First-principles data

Task: estimate the PBEsol result for Pd4Ni2Pt3 in Fmm2.
Answer: ρ<sub>calc</sub> 14.99 g cm⁻³, average nearest-neighbor distance ⟨d<sub>NN</sub>⟩ 2.632 Å, cell length a 3.823 Å, unit-cell parameter b 11.37 Å, lattice parameter c 11.51 Å and mean Ni–neighbor distance (12 nearest neighbors) 2.665 Å

Task: estimate the r²SCAN result for TiTaNb3C4 in Cm.
Answer: ρ<sub>calc</sub> 8.386 g cm⁻³, average nearest-neighbor distance ⟨d<sub>NN</sub>⟩ 2.095 Å, cell length a 9.915 Å, unit-cell parameter b 4.475 Å, lattice parameter c 7.003 Å and lattice parameter β (conventional cell) 134.9 degrees

Q: What does PBEsol give for Co<sub>2</sub>Ni<sub>5</sub>Pt<sub>3</sub>Cu<sub>6</sub> in P1?
A: The ρ<sub>calc</sub> is 12.19 g cm⁻³, the average nearest-neighbor distance ⟨d<sub>NN</sub>⟩ is 2.498 Å, the cell length a is 4.420 Å, the unit-cell parameter b is 5.168 Å, the lattice parameter c is 9.054 Å and the mean Ni–neighbor distance (12 nearest neighbors) is 2.547 Å.

Task: estimate the r²SCAN result for V<sub>2</sub>Ni<sub>10</sub>AsP in I4/mmm.
Answer: ρ<sub>calc</sub> 8.087 g cm⁻³, average nearest-neighbor distance ⟨d<sub>NN</sub>⟩ 2.327 Å, cell length a 5.074 Å, lattice parameter c 12.68 Å, mean As–neighbor distance (8 nearest neighbors) 2.306 Å and mean P–neighbor distance (8 nearest neighbors) 2.246 Å

Task: estimate the r²SCAN result for La4Fe2AlGaC2 in I4/mmm.
Answer: ρ<sub>calc</sub> 5.948 g cm⁻³, average nearest-neighbor distance ⟨d<sub>NN</sub>⟩ 2.491 Å, cell length a 7.673 Å, lattice parameter c 7.474 Å, mean Ga–neighbor distance (8 nearest neighbors) 3.294 Å and mean Al–neighbor distance (8 nearest neighbors) 3.294 Å

In the lab, IrAsS (pyrite type, Pa-3) shows a density of 10.23 g/cm³ (298 K, X-ray density).
Q: What does HSE06 give for irarsite (IrAsS) in P2<sub>1</sub>3?
A: The ρ<sub>calc</sub> is 10.28 g cm⁻³, the average nearest-neighbor distance ⟨d<sub>NN</sub>⟩ is 2.330 Å, the cell length a is 5.781 Å and the mean As–neighbor distance (4 nearest neighbors) is 2.400 Å.

Task: estimate the r²SCAN result for Y<sub>5</sub>GaGe<sub>3</sub> in Cm.
Answer: ρ<sub>calc</sub> 5.629 g cm⁻³, average nearest-neighbor distance ⟨d<sub>NN</sub>⟩ 2.828 Å, cell length a 10.90 Å, unit-cell parameter b 4.314 Å, lattice parameter c 9.889 Å and lattice parameter β (conventional cell) 111.8 degrees

Q: What does HSE06 give for Cd<sub>2</sub>Hg<sub>2</sub>ZnSe<sub>5</sub> in Cm?
A: The ρ<sub>calc</sub> is 6.454 g cm⁻³, the average nearest-neighbor distance ⟨d<sub>NN</sub>⟩ is 2.589 Å, the cell length a is 14.22 Å, the unit-cell parameter b is 4.284 Å, the lattice parameter c is 10.52 Å and the lattice parameter β (conventional cell) is 119.3 degrees.

Q: What does PBEsol give for Ag<sub>3</sub>AuSn<sub>2</sub>S<sub>4</sub>Te<sub>2</sub> in P1?
A: The ρ<sub>calc</sub> is 6.060 g cm⁻³, the average nearest-neighbor distance ⟨d<sub>NN</sub>⟩ is 2.453 Å, the cell length a is 6.964 Å, the unit-cell parameter b is 7.082 Å, the lattice parameter c is 7.146 Å and the mean Ag–neighbor distance (4 nearest neighbors) is 2.588 Å.

Task: estimate the PBEsol result for Y2Cu4Al3Ga in Amm2.
Answer: ρ<sub>calc</sub> 5.721 g cm⁻³, average nearest-neighbor distance ⟨d<sub>NN</sub>⟩ 2.543 Å, cell length a 5.753 Å, unit-cell parameter b 6.036 Å, lattice parameter c 9.740 Å and mean Ga–neighbor distance (5 nearest neighbors) 2.421 Å

Task: estimate the HSE06 result for Rb<sub>4</sub>O<sub>8</sub>ICl<sub>3</sub> in Imm2.
Answer: ρ<sub>calc</sub> 3.398 g cm⁻³, average nearest-neighbor distance ⟨d<sub>NN</sub>⟩ 1.962 Å, cell length a 6.472 Å, unit-cell parameter b 15.91 Å, lattice parameter c 6.672 Å and mean Cl–neighbor distance (2 nearest neighbors) 1.554 Å

Q: What does r²SCAN give for Ni<sub>3</sub>MoAl<sub>2</sub>B<sub>4</sub> in Cm?
A: The ρ<sub>calc</sub> is 6.255 g cm⁻³, the average nearest-neighbor distance ⟨d<sub>NN</sub>⟩ is 2.022 Å, the cell length a is 5.900 Å, the unit-cell parameter b is 5.647 Å, the lattice parameter c is 6.088 Å and the lattice parameter β (conventional cell) is 104.9 degrees.